DFT results

Compound & Space group & Case & Theory & Remark & Result \\
\hline
beta-zirconium monosilicide & Cmcm & - & WC & doubtful & average band velocity magnitude at E$_{F}$ 4.757 10⁵ m/s \\
lanthanum dibromide & R3m & - & r2SCAN+D4 & - & average band velocity magnitude at E$_{F}$ 1.070 10⁵ m/s \\
WMoAl$_{2}$ & Pm & - & AM05 & doubtful & average band velocity magnitude at E$_{F}$ 4.925 10⁵ m/s \\
AuInPd$_{2}$ & P4/mmm & - & DFT-r2SCAN & doubtful & average band velocity magnitude at E$_{F}$ 8.425 10⁵ m/s \\
Ba2CoGa & R3m & on the lattice of Ba2PtGa & r2SCAN+rVV10 & doubtful & average band velocity magnitude at E$_{F}$ 1.835 10⁵ m/s \\
V$_{2}$CuSi & P4/mmm & - & rMS-RPBEl & doubtful & average band velocity magnitude at E$_{F}$ 3.685 10⁵ m/s \\
TaNi$_{2}$Al & P4/mmm & - & r2SCAN+rVV10 & doubtful & average band velocity magnitude at E$_{F}$ 4.419 10⁵ m/s \\
ZrGa2Si & P4/mmm & on the lattice of ZrGa2Al & DFT (LDA) & doubtful & average band velocity magnitude at E$_{F}$ 6.150 10⁵ m/s \\
ScZr$_{2}$ & I4/mmm & - & vdW-DF2 & doubtful & average band velocity magnitude at E$_{F}$ 2.345 10⁵ m/s \\
YRhC$_{2}$ & Amm2 & uniaxially strained by -1% along [010] & DFT-r2SCAN & doubtful & average band velocity magnitude at E$_{F}$ 3.669 10⁵ m/s \\
nickel monophosphide & Cmcm & - & DFT (LDA) & - & average band velocity magnitude at E$_{F}$ 6.670 10⁵ m/s \\
Nb$_{2}$MnRu & Fm$\bar{3}$m & - & DFT-PBEsol & - & average band velocity magnitude at E$_{F}$ 3.061 10⁵ m/s; G$_{VRH}$ 68.42 GPa; VRH-averaged elastic modulus E 188.0 GPa; elastic stiffness coefficient c$_{11}$ 336.4 GPa; elastic stiffness coefficient c$_{12}$ 204.0 GPa; elastic stiffness coefficient c$_{44}$ 69.95 GPa \\
TaMoW$_{2}$ & Fm$\bar{3}$m & - & DFT-r2SCAN & - & average band velocity magnitude at E$_{F}$ 8.085 10⁵ m/s; direction-averaged ω$_{p}$ 7.180 eV; orientationally averaged ρλ figure of merit 8.777 10⁻¹⁶ Ω m² \\
IrPt$_{3}$ & Pm$\bar{3}$m & - & DFT-HSE06 & doubtful & average band velocity magnitude at E$_{F}$ 4.235 10⁵ m/s \\
platinum manganese & Pmma & - & DFT-PBEsol & not the ground state; doubtful & average band velocity magnitude at E$_{F}$ 5.027 10⁵ m/s \\
Hf$_{2}$SiGe & Amm2 & - & DFT-PBEsol & doubtful & average band velocity magnitude at E$_{F}$ 4.807 10⁵ m/s \\
LaIn$_{2}$Al & P4/mmm & - & DFT-HSE06 & doubtful & average band velocity magnitude at E$_{F}$ 5.508 10⁵ m/s \\
RuAg$_{3}$ & P$\bar{6}$m2 & - & DFT-PBEsol & doubtful & average band velocity magnitude at E$_{F}$ 4.434 10⁵ m/s; highest spin moment of any atom 0.561 Bohr magnetons \\
CaLaZnCu & P3m1 & - & HSE03+SOC & doubtful & average band velocity magnitude at E$_{F}$ 2.511 10⁵ m/s \\
1T-silicon ditelluride & P$\bar{3}$m1 & at the lattice parameters of AsTe$_{2}$ & DFT-r2SCAN & doubtful & average band velocity magnitude at E$_{F}$ 7.352 10⁵ m/s \\
MgSn & Pm$\bar{3}$m & - & DFT-PBEsol & doubtful & average band velocity magnitude at E$_{F}$ 13.04 10⁵ m/s \\
Pd$_{3}$Zn & Pm$\bar{3}$m & - & mBEEF & - & average band velocity magnitude at E$_{F}$ 3.755 10⁵ m/s \\
SrLa & P$\bar{3}$m1 & - & DFT-r2SCAN & doubtful & average band velocity magnitude at E$_{F}$ 2.006 10⁵ m/s \\
CoW & Pm$\bar{3}$m & - & WC & not the ground state; doubtful & average band velocity magnitude at E$_{F}$ 2.820 10⁵ m/s \\